[transition-state theory on optB88-vdW//r2SCAN+rVV10] amorphous SiO2 with 4.1×10¹⁴ OH/cm², reaction [C4H9O3P]H* + Ru(EtCp)2 → [C4H9O3P]Ru(EtCp)* + EtCpH (Ru(EtCp)2 = bis(ethylcyclopentadienyl)ruthenium) at a full inhibitor layer of butylphosphonic acid (bound by BuPO3H2 + OH* → PC4H10O3* + H2O; 3.4 per nm²), supercell area 1.45 nm², p_gas = 10 Pa (remark: not checked against measurements; an upper limit; from a constrained structure, not a true saddle; one patch of a glass that a learned potential made; the slab has a lower form; with estimated vibrations): Arrhenius activation energy of the reaction from the adsorbed state (250 °C) = 2.78 eV, log10 of the rate constant of the reaction from the adsorbed state in s⁻¹ (250 °C) = -15.7, log10 of the reverse rate constant in s⁻¹ (250 °C) = 1.0, log10 of the reaction probability per collision (250 °C) = -24.9